Computed values

| compound | system | functional | remark | initial-state Ga 1s core-level shift (CLS) from the mean Ga binding energy in the defect-free film [eV] | initial-state chemical shift of the Ga 1s XPS binding energy from the same atom's defect-free value [eV] |
|---|---|---|---|---|---|
| non-crystalline Ga-Zn oxide of metal composition Ga:Zn = 5:1 | Ga atom (bonded to 4 O; to 5 O without the defect; 3.74 Å from the defect) at an O vacancy holding two H (charge +2; as one H on metal and a hydroxyl; the missing O was bonded to 3 Ga; nearest metals Ga at 1.6 Å, Ga at 2.6 Å, Ga at 3.0 Å, Ga at 3.3 Å and Ga at 3.3 Å) | DFT-r2SCAN | not checked against measurements; a learned potential made the glass; without the cell's charged background, about 0.2 eV higher per unit of positive charge; with the core hole its sign may differ | -0.16 | -0.15 |